Computed values

crystal	theory	remark	shortest C-Ni distance (adsorbate C, surface Ni) [Å]	shortest C-Si distance (adsorbate C, surface Si) [Å]	shortest O-Si distance (adsorbate O, surface Si) [Å]	longest C-C bond length in the adsorbate [Å]	longest intra-adsorbate C-O bond length [Å]	intra-adsorbate O–Si bond length [Å]
SiCl3OC(CH3)(CHC(CH3)(O)) adsorbed on Ni/Si-terminated NiSi(010) (axes b < a < c)	rev-vdW-DF2	a lower, chelated state may have been missed	2.17	2.00	1.71	1.52	1.58	1.68